DFT results

Q: What does r2SCAN on HSE06 geometries give for a Fe-for-Si substitution (FeSi) in β-trisilicon tetranitride (charge -1, spin 5/2, about Cs symmetry, nucleus: N with 2 Si at 1.69 Å and 1 Fe at 1.90 Å, 1.9 Å from the atom with the most spin)?
A: The quadrupole coupling eQVzz/h of ¹⁴N is -1.30 MHz and the net spin on the atom (in its Voronoi cell) is 0.194 electrons.

Task: estimate the r2SCAN on HSE06 geometries result for a vacancy of Ga next to interstitial H in wurtzite GaN (P63mc) (charge -1, spin 1/2, about C1 symmetry, nucleus: N with 4 Ga at 1.95 to 1.96 Å, 2.98 Å from the atom with the most spin, the lower in isotropic coupling's size of 2 such).
Answer: quadrupole coupling eQVzz/h of ¹⁴N -0.08 MHz and net spin on the atom (in its Voronoi cell) 0.036 electrons